At the PBEsol level, neutral antisite Au on the Pb sublattice in Au2PbP2 [Cmcm] (periodic cell with 30 atoms) shows a density of states within about 0.4 eV of the Fermi level of 0.310 states/eV per atom.

According to PBE+D3(BJ), SnSi4C3Ge2 [P3m1] has a density of states within about 0.4 eV of the Fermi level of 0.129 states/eV per atom.

At the vdW-DF level, a neutral S vacancy (site 2 of 4) in 6R-tantalum disulfide (periodic cell with 24 atoms) shows a density of states within about 0.4 eV of the Fermi level of 0.419 states/eV per atom.

According to PBEsol, neutral antisite Li on the Ag sublattice in Li6AgZn [R-3m] (periodic cell with 32 atoms) has a density of states within about 0.4 eV of the Fermi level of 0.426 states/eV per atom.

At the PBEsol level, a neutral Cu vacancy in TiCuAl4 [I-4m2] (periodic cell with 24 atoms) shows a density of states within about 0.4 eV of the Fermi level of 0.448 states/eV per atom.

According to LDA, Ca-site Sc in CaCdPb [P-62m] (dopant: Sc, 11.1%) has a density of states within about 0.4 eV of the Fermi level of 0.271 states/eV per atom.

According to PBEsol, Mo-site Pb (next to 4 Mo and 4 W) in WMo2 [C2/m] (1 out of 24) has a density of states within about 0.4 eV of the Fermi level of 0.574 states/eV per atom.

At the PBEsol level, Se substituting for Sb (site 2 of 2) in Ga2AsSb [R3m] (1 in 8) shows a density of states within about 0.4 eV of the Fermi level of 0.136 states/eV per atom.